[DFT-r2SCAN] RuSi (Pm-3m), Na migration by the vacancy mechanism, on Ru's site, paired with a vacancy of Ru (remark: not checked against measurements; an upper bound; sensitive to the numerical settings; activation energies built on it missed their lab check): 3D migration barrier = 3.82 eV, energy of the highest solute–vacancy exchange transition state above the lowest-energy solute–vacancy pair = 1.31 eV
[PBE0-D3(BJ)//ωB97X-D3(BJ)] gaseous GaMe2(hmds), name: (bis(trimethylsilyl)amido)dimethylgallium (remark: not checked against measurements): adiabatic ionization energy = 7.43 eV, electron affinity E(optimized neutral) − E(optimized anion) = 0.18 eV, vertical detachment energy of the anion = 1.34 eV
[HSE06 ΔSCF on r2SCAN+rVV10 geometries] (0001) face of beta-Si3N4 bearing 6.0 OH and 6.0 NH species per square nanometre, surface N atom (bonded to 2 H and 2 Si; donating 2 H bonds to O; 1.3 Å below the adsorbate-free surface's top heavy atom) beside intact adsorbed ZrCl4, coverage 0.67 per nm² (remark: its lab check passed, but had no case like this; the surface is metastable, as it has a lower form; a bond of the surface opens): N 1s BE (vs. E_vac of the adsorbate-free surface, one-point calibration to experiment) = 405.94 eV, N 1s chemical shift referenced to the substrate's own N 1s line = 3.04 eV
[DD-r2SCAN] α-quartz SiO2, F(i)-Al(Si) complex, net spin 1 μB at charge -1 and 0 μB at charge -2 (remark: it has rearranged away from the named sites; the pair isn't bound at some charges; one vibration describes it poorly; such barriers missed their lab check, and real ones can be far lower): E_b (Marcus), electron capture, q = -1 = 1.38 eV, Marcus barrier for valence-band hole capture by the -2 charge state = 1.37 eV
[r2SCAN with HSE06 band edges] ordered Hf0.5Zr0.5O2 (No. 4), point defect Fe(i), an ordered alloy (remark: a lower state may be missing; less sure for a partly filled d or f shell; the host's gap may be too narrow): double acceptor level (-/2-) above E_v = 5.04 eV, double acceptor level (-/2-) below E_c = 0.66 eV
[harmonic transition-state theory on optB88-vdW//rev-vdW-DF2] the reaction MoOF4* → MoF4* + O* on Mo(110) precovered with 10.7 H per nm², 1.12 nm² cell (remark: the same calculation in rev-vdW-DF2 missed its lab check on clean surfaces' barriers; may be too fast, as any rise to the separated fragments isn't counted): log10 of the forward rate constant in s⁻¹ at 200 °C = 10.6, log10 of the forward rate constant in s⁻¹ at 300 °C = 11.0, log10 of the forward rate constant in s⁻¹ at 400 °C = 11.3, decadic logarithm of the reactive sticking coefficient at 300 °C in the absence of blocking by the layer = 0.0
[DD-RSH-CAM] ordered In0.5Al0.5P (No. 115), point defect Ag(Al) (remark: a further charge may be stable): lower limit of the stable charge states = -2 e
[RPBE//rev-vdW-DF2] Al(iPr-amd)I2* → AlI2* + iPr-amd* over Al-terminated Ni2Al3(10-11), iPr-amd: N,N'-diisopropylacetamidinate (remark: the barrier may be far too high, as the path may not begin at the reactant's lowest pose; only an estimate, as no saddle converged; the reactant is unbound in this method, so this means little): barrier height from the adsorbed reactant to the transition state = 0.76 eV
[rev-vdW-DF2] silicon (001) (clean, 2x1 reconstruction), band of the Ge-O stretch of OH bonded to Ge (one mode per cell) at the reacting site after the step H2O(g) → OH* + H* (at neighbouring atoms of two dimers in one row (bare Ge and bare Ge)), 2.4 nm² cell (remark: the product may have lower forms): vibrational frequency in the harmonic approximation = 602 1/cm
[r2SCAN+rVV10] initially bare rutile GeO2(110), after replacing 8.4 O per nm² by S, 1.07 nm² cell (remark: a rebuilt layer, which a real surface needn't reach; sensitive to the slab's thickness): vacuum-referenced VBM of the slab's upper half = -6.77 eV, CBM of the slab's upper half vs. vacuum = -5.16 eV
[DFT-r2SCAN] single interstitial Sn atom in a-Ni50Ta50, relaxed from the largest voids, mean over sites (remark: a learned potential made the glass): Bader effective charge of Sn at its stable site, positive for electron loss = -0.24 e, Bader atomic volume of Sn in the relaxed resting position = 18.7 Å^3, μ(Sn) at the equilibrium site = 0 μ_B, nearest-neighbour distance from Sn at its equilibrium position = 2.48 Å
[RPBE + harmonic transition-state theory on rescaled r2SCAN geometries and vibrations] TiAl intermetallic (No. 123), interstitial Ar diffusion, in the slowest direction, along [001] (remark: not checked against measurements; run without spin, though r2SCAN would give the crystal moments; most of the impurity would be trapped at vacancies, so a measured diffusivity would be lower; reaching this path from the most stable site may cost more): log10 of the diffusion coefficient in m²/s at 100 °C = -20.5, log10 of the diffusion coefficient in m²/s at 400 °C = -13.9, log10 of the diffusion coefficient in m²/s at 800 °C = -10.9, activation energy for diffusion from the Arrhenius slope at 400 °C = 1.10 eV, log10 of the diffusion pre-exponential factor D_0 (m²/s) at 400 °C = -5.6